Calculated properties

Calculations on a Zn atom (bonded to 4 O; 3.38 Å from the defect) at an O vacancy holding one H (charge +1; as H on metal; the missing O was bonded to 1 In, 1 Ga and 1 Zn; nearest metals Zn at 1.7 Å, Ga at 2.0 Å, In at 2.6 Å, Ga at 3.1 Å and Ga at 3.2 Å) in a-In–Ga–Zn–O with cation ratio In:Ga:Zn = 1:3:2 with LAK on r2SCAN geometries (remark: such values missed their lab check; a learned potential made the glass) yield a quadrupole coupling C_Q of ⁶⁷Zn of 12.5 MHz.

With PBEsol on rescaled r2SCAN geometries, we obtain for fluorine trapped by the molybdenum vacancy in AlMo$_{3}$ [No. 223] (remark: not checked against measurements) a log10 of the vacancies per host atom needed to trap half of the F (100 °C) of -44.3, a log10 of the vacancies per host atom needed to trap half of the F (400 °C) of -24.9 and a log10 of the vacancies per host atom needed to trap half of the F (800 °C) of -15.9.

Calculations on the reaction SiF* + H* → HF* + Si* on Ir(211) with rev-vdW-DF2 (remark: not checked against measurements) yield a reaction energy (each species adsorbed separately) of 2.07 eV.

With B2GP-PLYP-D3(BJ)//ωB97X-D3(BJ), we obtain for the gas-phase dissociation OsF6 → OsF5 + F (remark: not checked against measurements) a bond dissociation energy at 0 K of 3.43 eV.

Calculations on the third transition state in the aqueous cleavage of the Si-O bond of SiH2(OH)-OSiH3 (a cluster model of hydrogen silsesquioxane) by HF (3 further explicit waters, etchant at 1 mol/L, associative path; at this point: Si-O breaks) with ωB97M-V/SMD//B3LYP-D4 yield a Si-O Wiberg bond order (bond to the leaving group) of 0.12, an intrinsic atomic orbital charge on the central Si of 1.44 e and an intrinsic atomic orbital charge on the leaving O of -0.90 e.

Calculations on a Zn atom (bonded to 4 O; 2.10 Å from the defect) at interstitial H (charge -1; as a hydroxyl; nearest metals Zn at 2.1 Å, Ga at 2.4 Å, In at 2.5 Å, Zn at 2.6 Å and Zn at 2.7 Å) in amorphous form of InGaZnO$_{4}$ with HSE06 on r2SCAN geometries (remark: such values missed their lab check; a learned potential made the glass; metals trap two of the electrons, and in HSE06 such forms are almost never as stable as charge +1; includes a lasting rearrangement of the glass) yield a quadrupole coupling C_Q of ⁶⁷Zn of 21.1 MHz.

With rev-vdW-DF2, we obtain for SiH$_{3}$OC(CH$_{3}$)(CHC(CH$_{3}$)(O))(ads) → acac(ads) + SiH$_{3}$(ads) on CoSi$_{2}$(110) (Co/Si-terminated) (acac: acetylacetonate) (remark: this method missed its lab check; a lower, chelated state may have been missed; it probably has a faster way to split) an activation barrier from the adsorbed reactant of 0.91 eV.

With r2SCAN+rVV10, we obtain for the etch step *Ga + *OH + HF(g) → *Ga-F + H2O(g) (HF turning OH into H2O) on GaAs(110), with one OH on each top Ga and one H on each top As (cell area 1.35 nm²) (remark: the surface is metastable, as it has a lower form) a Ga-F distance at the transition state (a bond that the reaction forms) of 2.52 Å, a O-H distance at the transition state (a bond that the reaction forms) of 1.07 Å, a F-H distance at the transition state (a bond that the reaction breaks) of 1.33 Å, a O-Ga distance at the transition state (a bond that the reaction breaks) of 1.93 Å and a lower bound on the transition state's imaginary frequency of 165 cm-1.